Task: estimate the r2SCAN+rVV10 shifted to the HSE06 gap result for LiTlSm2S4 [Cmcm, orthorhombic] (remark: 4f levels left out).
Answer: theoretical onset above band gap 0.30 eV, onset of direct absorption at 10 per μm 3.39 eV, direct absorption at 589 nm 0.00 per μm and efficiency of an ideal solar cell 0.5 μm thick by direct absorption 10.0 %

Task: estimate the r2SCAN+U result for SrNbV2O8 [P-3m1, trigonal].
Answer: net magnetic moment 0.08 μB/atom

Task: estimate the r2SCAN meta-GGA result for Zr23S32 [P1, triclinic].
Answer: nearest neighbours (Zr–S) 2.47 Å

Task: estimate the r2SCAN+rVV10 result for C9H10BrIO [P-1, triclinic].
Answer: electrons per atom (filled shells, I 5p) 3.9, band centre from the valence band top (filled shells, I 5p) -3.39 eV, electrons per atom (filled shells, Br 4p) 5.4 and band centre from the valence band top (filled shells, Br 4p) -1.43 eV

Task: estimate the r2SCAN meta-GGA result for VRhPt [Cmcm, orthorhombic].
Answer: interband ε2 (0.5 eV) 55, interband ε2 (0.75 eV) 55, interband ε2 (1 eV) 51, interband ε2 (1.25 eV) 50, interband ε2 (1.5 eV) 43 and interband ε2 (2 eV) 45

Q: What does r2SCAN meta-GGA give for Fe4Rh5Pt [P4/mmm, tetragonal]?
A: The interband ε2 (3 eV) is 22 and the interband ε2 (5 eV) is 6.3.

Q: What does r2SCAN+U give for Cs2U3(HPO3)4(PO4)2 [C2/m, monoclinic]?
A: The distance to the next valence band of its spin is 0.00 eV and the distance to the valence top of the other spin is 1.78 eV.

Task: estimate the r2SCAN meta-GGA result for Ba3Pd7Ge4 [C2/m, monoclinic].
Answer: nearest neighbours (Pd–Ge) 2.44 Å, nearest neighbours (Ba–Pd) 3.23 Å and nearest neighbours (Ba–Ge) 3.31 Å

Q: What does r2SCAN shifted to the HSE06 gap give for Li4VTe3O12 [P2]?
A: The theoretical onset above band gap is 0.26 eV, the onset of direct absorption at 10 per μm is 3.25 eV, the direct absorption at 589 nm is 0.00 per μm and the efficiency of an ideal solar cell 0.5 μm thick by direct absorption is 5.2 %.

Q: What does r2SCAN meta-GGA give for NbFeNiRh [Pmmm, orthorhombic]?
A: The interband ε2 (3 eV) is 25 and the interband ε2 (5 eV) is 8.8.

Q: What does r2SCAN+U give for Rb2SrPu2O7 [Aem2, orthorhombic]?
A: The electrons per atom (filled shells, O 2p) is 4.8 and the band centre from the valence band top (filled shells, O 2p) is -2.26 eV.

Q: What does r2SCAN meta-GGA give for CuAu-ordered GaAlN2?
A: The bulk modulus is 204 GPa.